First-principles data

Crystal; Space group; Method; Result
Hg2Ni2OF6; Fd-3m; r2SCAN+U; "highest mode slope 6.3 cm-1/GPa; highest mode Gruneisen parameter 1.46; least Gruneisen parameter of modes from 50 cm-1 0.5; bulk modulus 118 GPa"
NiGa5; I4/mcm; r²SCAN; "highest mode slope 4.6 cm-1/GPa; highest mode Gruneisen parameter 1.51; least Gruneisen parameter of modes from 50 cm-1 1.2; bulk modulus 89 GPa"
monoclinic CrO2F2; P21/c; r2SCAN+rVV10; "highest mode slope 0.6 cm-1/GPa; highest mode Gruneisen parameter 0.01; least Gruneisen parameter of modes from 50 cm-1 -0.24; bulk modulus 19 GPa"
rhombohedral Sr3Ni2O6; R-3c; r2SCAN+U; "highest mode slope 4.6 cm-1/GPa; highest mode Gruneisen parameter 0.99; least Gruneisen parameter of modes from 50 cm-1 0.5; bulk modulus 128 GPa"
tetragonal MgZnSe2; P-4m2; r2SCAN+rVV10; "highest mode slope 7.2 cm-1/GPa; highest mode Gruneisen parameter 1.36; least Gruneisen parameter of modes from 50 cm-1 -1.8; bulk modulus 58 GPa"
hexagonal SrIn2P2; P63/mmc; r2SCAN+rVV10; "highest mode slope 5.2 cm-1/GPa; highest mode Gruneisen parameter 1.06; least Gruneisen parameter of modes from 50 cm-1 0.6; bulk modulus 59 GPa"
orthorhombic Zr2CuGe4; Cmcm; r²SCAN; "highest mode slope 3.9 cm-1/GPa; highest mode Gruneisen parameter 1.81; least Gruneisen parameter of modes from 50 cm-1 1.34; bulk modulus 121 GPa"
alpha-Pt2Si; -; r²SCAN; "highest mode slope 3.6 cm-1/GPa; highest mode Gruneisen parameter 2.46; least Gruneisen parameter of modes from 50 cm-1 1.95; bulk modulus 225 GPa"
Zr4Fe4Si7; I4/mmm; r²SCAN; "highest mode slope 4.4 cm-1/GPa; highest mode Gruneisen parameter 1.52; least Gruneisen parameter of modes from 50 cm-1 1.1; bulk modulus 157 GPa"
orthorhombic IrCuAl2; Cmme; r²SCAN; "highest mode slope 3.5 cm-1/GPa; highest mode Gruneisen parameter 1.30; least Gruneisen parameter of modes from 50 cm-1 1.3; bulk modulus 192 GPa"
monoclinic TaMo2O8; Cm; r2SCAN+U; "highest mode slope 3.7 cm-1/GPa; highest mode Gruneisen parameter 0.05; bulk modulus 15 GPa"
YZrSb; I4/mmm; r2SCAN+rVV10; "highest mode slope 2.2 cm-1/GPa; highest mode Gruneisen parameter 0.84; bulk modulus 82 GPa"